DD-PBE0 on HSE06 geometries gives a missing yttrium atom neighboring oxygen-site nitrogen (v_Y–N_O) in cubic Y2O3 (space group Ia-3, No. 206) (charge -1, spin 1/2, on the Y site with 6 O at a mean 2.28 Å, about C1 symmetry, nucleus: Y with 5 O at 2.21 to 2.34 Å and 1 N at 2.55 Å, 2.55 Å from the atom with the most spin) (remark: this charge is never the stable one; the isotropic part lacks core polarization) an A_iso(⁸⁹Y) of 5.88 MHz and a ⁸⁹Y uniaxial hyperfine constant (A∥ − a_iso)/2 of -0.43 MHz.